{"compound": "Ge3 Hf5", "space_group": "P63/mcm", "method": "r2SCAN", "thermal expansion at 300 K (a) [ppm/K]": 5.6, "thermal expansion at 300 K (b) [ppm/K]": 5.6, "thermal expansion at 300 K (c) [ppm/K]": 12.3}
{"compound": "Br1 F3 Rb1 Sb1", "space_group": "P-1", "method": "r2SCAN", "electronic permittivity": 2.84, "ionic permittivity": 4.66, "refractive index": 1.69, "birefringence": 0.162, "reflectance below the gap": 0.065, "electronic polarisability [Å³ per formula unit]": 12.3}